Calculated properties

[r2SCAN+D3(BJ)] Sc2CF2 (P-3m1, No. 164): calculated band gap = 1.25 eV
[DFT-r2SCAN] TaNb2VC2 (P3m1, No. 156), (11-20) surface plane, 6.1 Å thick film: surface energy = 3.38 J/m²
[DFT-PBEsol] Cs2Tl3IBr4 (Cm, No. 8): calculated band gap = 2.64 eV
[DFT-PBEsol] Mg2Y3Sc (P4/mmm, No. 123), (101) surface plane, 10.4 Å thick film: surface energy = 1.11 J/m²
[r2SCAN-L] In4AlAs4Bi (Cm, No. 8): volume = 29.5 Å³ per atom
[DFT (LDA)] LaScAl2O6 (Imm2, No. 44), (100) surface plane, 10.6 Å thick film (remark: doubtful: it includes the strain energy of another functional's geometry): surface energy = 1.49 J/m²
[DFT-r2SCAN] Sc4CSe3 (Cmmm, No. 65), neutral C-site vacancy (V_C), 32-atom host supercell: density of states within about 0.4 eV of the Fermi level = 0.406 states/eV per atom
[DFT-r2SCAN] K2AuAgO4 (Amm2, No. 38): calculated widest gap near the Fermi level = 1.030 eV, calculated gap between filled and empty levels = 1.030 eV
[DFT-HSE06] K3NO3 (I4cm, No. 108): calculated widest gap near the Fermi level = 2.010 eV, calculated gap between filled and empty levels = 1.312 eV
[DFT-r2SCAN] Mg2LaAu4Zn (R-3m), (11-20) surface, 11.3 Å film: work function = 3.86 eV
[HSE03] TiNb3CN3 (R3m), (11-20) surface, 7.7 Å film (remark: doubtful: it includes the strain energy of another functional's geometry): surface energy = 2.61 J/m²
[r2SCAN+rVV10] Mo3Se3STe2 (Cm): mean distance from S to its 3 nearest neighbours = 2.421 Å, mean distance from Se to its 3 nearest neighbours = 2.536 Å